Simulation summary

| Formula | Case | Functional | Remark | Result |
|---|---|---|---|---|
| 2×1-reconstructed clean Si(001) surface at +1.5% biaxial in-plane strain | reaction Si2H6(g) → SiH3* + SiH3* (dissociative adsorption; the two halves go to the two atoms of one dimer) at whichever two nearby dimer atoms give the lowest path (bare Si and bare Si), 2.44 nm² supercell | HSE06-D3(BJ)//r2SCAN+rVV10 | not checked against measurements | adsorption energy of the reactant before it reacts (negative values mean binding) -0.75 eV; reaction energy from separated reactants to product -2.77 eV |
| hydroxylated α-cristobalite SiO2(101) (4.9 OH/nm², single silanols) | etch step (*O)3Ge(OH) + HCl(g) → (*O)3GeCl + H2O(g) (HCl replacing OH; Ge in place of the reacting Si atom), cell area 1.63 nm² | HSE06-D3(BJ)//r2SCAN+rVV10 | not checked against measurements | ΔE_ads prior to reaction (< 0 when bound) -0.40 eV; reaction energy ΔEr (free reactants → free products) -0.19 eV; ΔE on going from isolated reactants to isolated products at the preferred site among those tested -0.28 eV; E(adsorbed products) − E(separated reactants) -0.54 eV; energy required to desorb the volatile reaction product 0.36 eV |
| (2×1) Ge(100) with one hydrogen atom chemisorbed on each atom of the surface dimers | etch step (*Ge)2(*GeH)GeH + HF(g) → (*Ge)2(*GeH)GeF + H2(g) (HF replacing H), cell area 1.28 nm² | r2SCAN+rVV10 | not checked against measurements | ΔE_ads prior to reaction (< 0 when bound) -0.24 eV; reaction energy ΔEr (free reactants → free products) -0.37 eV; E(adsorbed products) − E(separated reactants) -0.43 eV; energy required to desorb the volatile reaction product 0.06 eV |
| β-Si3N4(0001) with 6.0 F and 6.0 NH per nm² | ligand transfer F* + Al(CH3)3 → CH3* + AlF(CH3)2, which hands CH3 to a top Si atom (originally bonded to 3 N and 1 F), 1.50 nm² cell | RPBE//r2SCAN+rVV10 | not checked against measurements | ΔE_ads before reaction (negative if bound) 0.17 eV; reaction energy ΔE = E(separated products) − E(separated reactants) -0.29 eV; reaction energy to the adsorbed products, referenced to the separated reactants, excluding desorption -0.05 eV; energy of the desorbed gaseous product relative to its adsorbed state -0.24 eV |
| Si0.5Ge0.5(100)-(2×1), with one H on each dimer atom | etch step (*Ge)(*Si)SiF2 + HF(g) → (*Ge)SiF3 + *SiH (HF breaking the Si-Si back bond; once the site has reacted with 1 HF), at the Si that starts bonded to F at 1.60, F at 1.61, Si at 2.35 and Ge at 2.39 Å, whose 2.35 Å bond breaks, 1.22 nm² cell | HSE06-D3(BJ)//r2SCAN+rVV10 with a CCSD(T) cluster correction | not checked against measurements; one random arrangement of the alloy | ΔE_ads prior to reaction (< 0 when bound) -0.23 eV; product energy relative to the separated reactants -1.28 eV |
| OH/4H-SiC(0001) (1 OH per surface Si site) | etch step (*C)3Si(OH) + HCl(g) → (*C)2SiCl(OH) + *CH (HCl breaking the Si-C back bond), cell area 0.98 nm² | RPBE//r2SCAN+rVV10 | not checked against measurements; on the hexagonally stacked one of this polytype's two terraces | ΔE_ads prior to reaction (< 0 when bound) 0.01 eV; product energy relative to the separated reactants 3.86 eV |